amorphous-state ZrF4, ligand transfer F* + AlCl(CH3)2 → Cl* + AlF(CH3)2, which hands Cl to a top Zr atom (originally bonded to 6 F), in-plane supercell area: 1.39 nm2; RPBE//r²SCAN+rVV10 (remark: not checked against measurements; one site of one small amorphous model); energy of the deepest minimum found relative to the separated reactants: -0.40 eV; ΔE_rxn from the most strongly bound state found to the separated products: 0.53 eV
the reaction HfNI2* + H* → HfNI* + HI* on Hf/N-terminated HfN(100); harmonic transition-state theory on r²SCAN+rVV10//rev-vdW-DF2 (remark: the same calculation in rev-vdW-DF2 missed its lab check on barriers; close to its periodic image, so may depend on the cell's size; freeing the products takes more than this barrier; the path's real top is probably higher; only an estimate, as no saddle converged; a reactant or product has no intact minimum); log10(k_f/s⁻¹) at 200 °C, per site at unit coverages: -21.0; log10(k_f/s⁻¹) at 300 °C, per site at unit coverages: -15.0; log10(k_f/s⁻¹) at 400 °C, per site at unit coverages: -10.9
As on Al's site near the interface of Al2O3 on cation-terminated In0.5Ga0.5As(001), 2.1 Å into the amorphous Al2O3 from interface 1, the upper cation-terminated (001) face of In0.5Ga0.5As against Al2O3, at a site bonded to 6 O, Fermi level at the VBM of In0.5Ga0.5As, against grey As and fcc Al; HISS (remark: one site in one model; includes a wider rearrangement of the stack; not converged with the cell's size; a hybrid's energy for a metal is a doubtful reference; not checked against measurements); ΔH_f (q = 0): 5.99 eV
HfZrO4 [Pc], nitrogen–yttrium complex (N(O)–Y(Hf)), polar orthorhombic phase, Hf and Zr in alternate (001) planes, charge +3, spin 1/2, on the O site with 2 Hf and 1 Zr at a mean 2.11 Å, about C1 symmetry, nucleus: Zr with 6 O at 1.99 to 2.24 Å and 1 N at 2.26 Å, 2.26 Å from the atom with the most spin; r²SCAN on HSE06 geometries (remark: the isotropic part is numerically unsure by about 3 MHz; the isotropic part lacks core polarization; in a test radical the isotropic part was over 25% off the all-electron value); ⁹¹Zr isotropic hyperfine coupling constant: 9.43 MHz
amorphous 2:1:2 indium-gallium-zinc oxide, O atom (bonded to 1 In, 1 Ga and 2 Zn at 1.98 to 2.13 Å), sample 6, generated by quenching, no defect introduced; LAK on r²SCAN geometries (remark: such values missed their lab check; a learned potential made the glass); NQCC C_Q for ¹⁷O: -2.13 MHz
InP [F-43m], germanium on the indium sublattice at the In core of an undissociated 60° perfect dislocation, Burgers vector 1/2⟨110⟩, line along ⟨110⟩, glide plane (111), core structure: glide set, with a 5/7 ring and a single period, one defect per 16.7 Å of line; HSE06 on r²SCAN geometries (remark: not checked against measurements); most stable charge state at the dislocation core with the Fermi level at mid-gap: 1 e; most stable charge state in the bulk with the Fermi level at mid-gap: 1 e
Si(001)-2×1 with adsorbed H on all spectator sites, band of the symmetric Ge-H stretch of GeH3 bonded to Sn (one mode per cell) at the reacting site after the step Ge2H6(g) → GeH3* + GeH3* (at the two atoms of one dimer (bare Si and bare Sn)), slab model with a cell area of 2.4 nm²; DFT (PBEsol) (remark: not checked against measurements; the product may have lower forms; rough, from few k-points); integrated IR absorption intensity per cell, summed over both in-plane polarisations: 34 km/mol
amorphous In-Zn oxide (In:Zn = 1:1), O atom (neighbours Zn at 1.90 Å (which has 4 O), Zn at 1.97 Å (4 O), Zn at 2.01 Å (4 O), In at 2.07 Å (5 O); 2.3 Å from the defect) at an O vacancy (charge +2; the missing O was bonded to 2 In and 2 Zn; nearest metals In at 2.2 Å, Zn at 2.3 Å, Zn at 2.5 Å, In at 2.7 Å and Zn at 2.9 Å), 1 eV broadening, energy scale calibrated to ZnO's measured peak; LAK with a full core hole on r²SCAN geometries (remark: not checked against measurements; a learned potential made the glass; includes a lasting rearrangement of the glass); peak absorption cross section at the oxygen K edge (1st peak out of 3): 0.93 Mb; O K-edge XANES peak height (absolute cross section, 2nd of 3 peaks): 0.63 Mb; O K-edge absorption cross section at the 3rd of 3 peaks: 0.39 Mb
one Pb atom on free-standing monolayer GaSe with one Se vacancy in the upper face, at the transition state for passing through; r²SCAN+rVV10; deformation energy of the sheet: 4.28 eV
amorphous Ga-Zn oxide (Ga:Zn = 1:1), Zn atom (bonded to 4 O; 3.15 Å from the defect) at interstitial H (charge -1; as H on metal; nearest metals Zn at 1.6 Å, Ga at 1.8 Å, Zn at 2.4 Å, Ga at 3.0 Å and Zn at 3.1 Å); HSE06 on r²SCAN geometries (remark: such values missed their lab check; a learned potential made the glass; usually not the lowest form at this charge); C_Q(⁶⁷Zn): 21.2 MHz
amorphous gallium zinc oxide with an atomic Ga:Zn ratio of 1:5, Zn atom (bonded to 4 O; 2.86 Å from the defect) at an O vacancy holding two H (charge 0; as two H on metals; the missing O was bonded to 1 Ga and 3 Zn; nearest metals Ga at 1.6 Å, Zn at 2.1 Å, Zn at 2.2 Å, Zn at 3.0 Å and Zn at 3.5 Å); LAK on r²SCAN geometries (remark: such values missed their lab check; a learned potential made the glass; includes a lasting rearrangement of the glass); C_Q(⁶⁷Zn): 18.0 MHz
GaN, gallium-site chromium (Cr(Ga)), charge -1, spin 2, about C3v symmetry, nucleus: N with 4 Ga at 1.93 to 1.96 Å, 4.95 Å from the atom with the most spin, mean of 6 alike; r²SCAN on HSE06 geometries; ¹⁴N NQCC: -0.29 MHz; Voronoi spin population of the atom: 0.006 electrons
amorphous indium zinc oxide with an atomic In:Zn ratio of 5:1, In atom (with a share of the trapped electrons; neighbours O at 2.10, 2.13, 2.17 and 2.22 Å; nearest metal Zn at 2.98 Å; 1.97 Å from the defect) at an O vacancy (charge 0; the missing O was bonded to 3 In and 1 Zn; nearest metals In at 2.0 Å, In at 2.2 Å, In at 2.5 Å, Zn at 3.3 Å and In at 3.5 Å); LAK ΔSCF on r²SCAN geometries (remark: not checked against measurements; a learned potential made the glass; it may ionize in a larger cell); In 3d BE shift vs. mean In BE of the defect-free film: -0.75 eV
amorphous gallium zinc oxide with an atomic Ga:Zn ratio of 1:2, Zn atom (bonded to 4 O; 3.99 Å from the defect) at an O vacancy holding two H (charge +2; as one H on metal and a hydroxyl; the missing O was bonded to 1 Ga and 3 Zn; nearest metals Ga at 1.7 Å, Zn at 2.3 Å, Zn at 2.8 Å, Zn at 3.0 Å and Zn at 3.4 Å); HSE06 on r²SCAN geometries (remark: such values missed their lab check; a learned potential made the glass); C_Q(⁶⁷Zn): -7.1 MHz
single Bi adatom on 1L-WSe2; r²SCAN+rVV10 (remark: this method missed its lab check on metal adatoms); adatom adsorption energy, E_ads = E(slab+atom) − E(slab) − E(atom): -0.290 eV
monoclinic ZrO2 [P21/c], Nb on Zr's site next to a vacancy of O, charge 0, spin 1/2, on the O site with 4 Zr at a mean 2.21 Å, about C1 symmetry, nucleus: Zr with 6 O at 2.04 to 2.25 Å, 3.46 Å from the atom with the most spin; r²SCAN on HSE06 geometries (remark: hardly checked against measurements for such a metal; the isotropic part lacks core polarization; in a test radical the isotropic part was over 25% off the all-electron value); ⁹¹Zr dipolar hyperfine term T (A∥ = a_iso + 2T): -1.02 MHz